compound, space group, theory, result
TlZn2RhSe4, P-3m1, DFT-HSE06, E_f -0.69 eV/atom
Na5Bi6Te12, P2/m, r²SCAN+rVV10, density ρ 6.38 g/cc; decomposition energy (negative if stable) 21 meV per atom; cohesive energy (E_coh) 2.78 eV/atom
Cu19Sn20I, P3m1, r²SCAN+rVV10, magnetization M 0.00 μB/atom
genthelvite (Zn4Be3Si3O12S), -, DFT-r2SCAN, bulk modulus B 136 GPa